Computed values

intermetallic Pt6AuGa (space group No. 123), neutral platinum vacancy (V_Pt) (next to 4 Au and 8 Pt), 32 atoms/cell by r2SCAN+SOC => D(E) averaged from about 0.4 eV below to about 0.4 eV above E_F 0.831 states/eV per atom